| Compound | Space group | Case | Method | Remark | Result |
|---|---|---|---|---|---|
| CoPdPt | Imm2, #44 | - | PBEsol | - | density 14.74 g/cm³; mean distance to the nearest neighbour 2.625 Å; lattice constant a 2.686 Å; lattice constant b 3.721 Å; lattice constant c 8.125 Å; mean distance from the Pt site to its 12 nearest neighbours 2.677 Å |
| Co2AuCu2In | P3m1 | - | PBEsol | - | formation energy 0.17 eV/atom |
| AgCl<sub>6</sub>Cu | P312, #149 | - | vdW-DF2 | - | density of states within about 0.2 eV of the Fermi level 1.434 states/eV per atom |
| TaSi3C4 | Amm2 | - | SevenNet-0 (machine-learned potential) | - | bulk modulus 186 GPa |
| Al<sub>5</sub>GaPd<sub>3</sub>Ru<sub>3</sub> | Cmm2, #35 | - | LAK | - | calculated band gap 0.00 eV |
| BiAs2Te3 | P-3m1 | +1.2% shear strain between [1-100] and [0001] | rev-vdW-DF2 | - | energy relative to the unstrained cell 0.516 meV/atom; shear stress 0.474 GPa |
| hcp Sn | P63/mmc | - | r2SCAN+SOC | - | density of states within about 0.2 eV of the Fermi level 0.479 states/eV per atom; mean Fermi velocity 13.16 10⁵ m/s |
| Fe2AlS2 | I4/mmm | on the lattice of Fe2TlS2 | AM05 | - | density of states within about 0.2 eV of the Fermi level 0.324 states/eV per atom |
| ClMnO<sub>3</sub> | Cmc2<sub>1</sub>, #36 | at 6 GPa | LDA | - | volume 12.4 Å³/atom |
| LaScO3 | P3m1 | on the lattice of LaYO3 | MACE-MPA-0 (machine-learned potential) | - | lowest optical phonon at the zone centre (negative if imaginary) 104.4 cm⁻¹ |
| Fe<sub>5</sub>Mn<sub>2</sub>Zn | I4/mmm, #139 | - | r2SCAN | doubtful: it relaxed to a cell whose proportions differ from the given one's by over 8% | formation energy 0.09 eV/atom |
| CrMnV<sub>2</sub> | P4/mmm, #123 | - | HISS | - | elastic Debye temperature 421.9 K |